{"formula": "ordered Al₀.₂₅In₀.₇₅Br₃", "sg": "C2", "xc": "HSE06+D3", "computed band gap Eg [eV]": 3.92}
{"formula": "In₄GaP₄Bi", "sg": "R3m", "case": "at the lattice parameters of In₄GaAs₄Bi", "xc": "BEEF-vdW", "computed band gap Eg [eV]": 0.00}
{"formula": "C₁₃H₉NSe", "sg": "P2₁2₁2₁", "case": "at a pressure of 1 GPa", "xc": "HISS", "computed band gap Eg [eV]": 3.37}
{"formula": "Ta₂ReS₂Se₄", "sg": "P3m1", "xc": "MS0", "computed band gap Eg [eV]": 0.00}
{"formula": "W₆InSn", "sg": "Pm3̄", "xc": "WC", "computed band gap Eg [eV]": 0.00}
{"formula": "Fr₃Bi", "sg": "P6₃/mmc", "xc": "r2SCAN", "computed band gap Eg [eV]": 0.00}
{"formula": "CoMnVS₄", "sg": "Cm", "case": "FM configuration", "xc": "HSEsol", "computed band gap Eg [eV]": 0.00}
{"formula": "Ir3PtPd3Al", "sg": "C2/c", "xc": "BEEF-vdW", "computed band gap Eg [eV]": 0.00}